Calculated properties

* Ta2WMoS8 [Pmm2]: r2SCAN+D3(BJ) longest distance from S to its first shell of neighbours 2.463 Å